Relaxed structures from a DFT study of RuCp adsorbed on Al-terminated RuAl(100) precovered with 7.4 Al per nm²

They can include metastable forms and reference structures, such as a clean host or a free molecule. Learned potentials proposed many of the starting structures, and made any amorphous part.

A slab (Al56C5H5Ru37), relaxed in rev-vdW-DF2 with the first 48 atoms held:
103
Lattice="10.7907 0 0 -4.1503 9.9606 0 0 0 27.5" pbc="T T F"
Al 0 0 6
Al 4.15 0.83 6
Al 8.3 1.66 6
Al 1.66 2.49 6
Al 5.81 3.32 6
Al -0.83 4.15 6
Al 3.32 4.98 6
Al 7.471 5.81 6
Al 0.83 6.64 6
Al 4.98 7.471 6
Al -1.66 8.3 6
Al 2.49 9.131 6
Ru 2.075 0.415 7.496
Ru 6.225 1.245 7.496
Ru -0.415 2.075 7.496
Ru 3.735 2.905 7.496
Ru 7.886 3.735 7.496
Ru 1.245 4.565 7.496
Ru 5.395 5.395 7.496
Ru -1.245 6.225 7.496
Ru 2.905 7.056 7.496
Ru 7.055 7.886 7.496
Ru 0.415 8.716 7.496
Ru 4.565 9.546 7.496
Al 0 0 8.993
Al 4.15 0.83 8.993
Al 8.3 1.66 8.993
Al 1.66 2.49 8.993
Al 5.81 3.32 8.993
Al -0.83 4.15 8.993
Al 3.32 4.98 8.993
Al 7.471 5.81 8.993
Al 0.83 6.64 8.993
Al 4.98 7.471 8.993
Al -1.66 8.3 8.993
Al 2.49 9.131 8.993
Ru 2.075 0.415 10.489
Ru 6.225 1.245 10.489
Ru -0.415 2.075 10.489
Ru 3.735 2.905 10.489
Ru 7.886 3.735 10.489
Ru 1.245 4.565 10.489
Ru 5.395 5.395 10.489
Ru -1.245 6.225 10.489
Ru 2.905 7.056 10.489
Ru 7.055 7.886 10.489
Ru 0.415 8.716 10.489
Ru 4.565 9.546 10.489
Al -0.81 4.136 11.925
Al 4.13 0.843 12.01
Al 8.289 1.654 11.955
Al 1.696 2.466 11.994
Al 5.792 3.322 11.985
Al 3.333 4.961 11.982
Al 7.443 5.829 11.966
Al 0.831 6.654 11.955
Al 4.983 7.469 11.97
Al -1.669 8.318 11.986
Al 2.48 9.137 11.961
Al -4.127 9.957 11.983
Ru 7.925 3.741 13.443
Ru -1.235 6.187 13.442
Ru 6.22 1.26 13.52
Ru -0.419 2.083 13.485
Ru 1.236 4.566 13.484
Ru 2.874 7.04 13.494
Ru 0.399 8.715 13.521
Ru 4.567 9.581 13.493
Ru 2.076 0.384 13.641
Ru 3.764 2.916 13.638
Ru 5.385 5.398 13.553
Ru 7.049 7.894 13.552
Al 2.49 9.131 14.727
Al 8.316 1.714 14.843
Al 1.624 2.515 14.806
Al -0.824 4.146 14.771
Al 7.523 5.776 14.812
Al 0.787 6.606 14.843
Al 4.945 7.495 14.754
Al 10.742 0.058 14.872
Al 4.161 0.823 14.944
Al 5.973 3.349 14.853
Al 3.247 5.001 14.871
Al -1.624 8.138 14.854
Al 2.122 0.049 16.631
Al 6.331 1.139 16.645
Al 4.087 3.004 16.627
Al 5.369 5.433 16.57
Al 2.901 7.174 16.599
Al 7.014 7.896 16.571
Al 0.562 8.661 16.65
Al 4.452 9.506 16.601
Ru 4.141 0.835 17.845
C 2.897 1.053 19.718
H 1.822 1.207 19.744
C 3.893 2.083 19.725
C -0.581 9.747 19.748
C 4.982 0.037 19.767
C 5.179 1.457 19.76
H 6.136 1.971 19.821
H 3.704 3.153 19.767
H -1.059 8.772 19.793
H 1.614 9.246 19.834

A slab (Al56C5H5Ru37), relaxed in rev-vdW-DF2 with the first 48 atoms held:
103
Lattice="10.7907 0 0 -4.1503 9.9606 0 0 0 27.5" pbc="T T F"
Al 0 0 6
Al 4.15 0.83 6
Al 8.3 1.66 6
Al 1.66 2.49 6
Al 5.81 3.32 6
Al -0.83 4.15 6
Al 3.32 4.98 6
Al 7.471 5.81 6
Al 0.83 6.64 6
Al 4.98 7.471 6
Al -1.66 8.3 6
Al 2.49 9.131 6
Ru 2.075 0.415 7.496
Ru 6.225 1.245 7.496
Ru -0.415 2.075 7.496
Ru 3.735 2.905 7.496
Ru 7.886 3.735 7.496
Ru 1.245 4.565 7.496
Ru 5.395 5.395 7.496
Ru -1.245 6.225 7.496
Ru 2.905 7.056 7.496
Ru 7.055 7.886 7.496
Ru 0.415 8.716 7.496
Ru 4.565 9.546 7.496
Al 0 0 8.993
Al 4.15 0.83 8.993
Al 8.3 1.66 8.993
Al 1.66 2.49 8.993
Al 5.81 3.32 8.993
Al -0.83 4.15 8.993
Al 3.32 4.98 8.993
Al 7.471 5.81 8.993
Al 0.83 6.64 8.993
Al 4.98 7.471 8.993
Al -1.66 8.3 8.993
Al 2.49 9.131 8.993
Ru 2.075 0.415 10.489
Ru 6.225 1.245 10.489
Ru -0.415 2.075 10.489
Ru 3.735 2.905 10.489
Ru 7.886 3.735 10.489
Ru 1.245 4.565 10.489
Ru 5.395 5.395 10.489
Ru -1.245 6.225 10.489
Ru 2.905 7.056 10.489
Ru 7.055 7.886 10.489
Ru 0.415 8.716 10.489
Ru 4.565 9.546 10.489
Al -0.831 4.15 11.932
Al 4.141 0.835 11.982
Al 8.299 1.656 11.955
Al 1.69 2.47 11.98
Al 5.795 3.322 11.983
Al 3.335 4.981 11.985
Al 7.44 5.831 11.98
Al 0.833 6.644 11.958
Al 4.988 7.463 11.983
Al -1.666 8.314 11.985
Al 2.491 9.131 11.968
Al -4.143 9.947 11.984
Ru 6.248 1.25 13.503
Ru -0.409 2.096 13.47
Ru 7.901 3.749 13.47
Ru 1.227 4.552 13.468
Ru -1.25 6.205 13.468
Ru 2.878 7.056 13.509
Ru 0.426 8.691 13.505
Ru 4.561 9.569 13.507
Ru 2.06 0.407 13.592
Ru 3.738 2.921 13.592
Ru 5.393 5.377 13.594
Ru 7.071 7.895 13.593
Al 4.187 0.801 14.748
Al 4.942 7.492 14.746
Al 8.332 1.711 14.825
Al -0.83 4.151 14.774
Al 10.747 0.085 14.867
Al 1.602 2.529 14.874
Al 5.905 3.309 14.869
Al 3.221 4.992 14.863
Al 7.53 5.772 14.873
Al 0.789 6.582 14.856
Al -1.609 8.216 14.864
Al 2.496 9.142 14.854
Al 2.234 0.39 16.59
Al 6.102 1.252 16.639
Al 3.801 2.777 16.584
Al 5.311 5.532 16.589
Al 2.966 7.055 16.619
Al 6.913 7.898 16.582
Al 0.394 8.771 16.628
Al 4.623 9.434 16.631
Ru 2.518 9.15 17.896
C 6.16 0.266 19.811
H 1.995 6.859 19.78
C 2.233 7.92 19.754
H 4.485 7.94 19.784
C 3.549 8.492 19.762
H 0.203 8.889 19.84
C 1.284 8.993 19.786
C 3.41 9.92 19.799
H 8.372 0.68 19.86
H 5.723 1.259 19.884
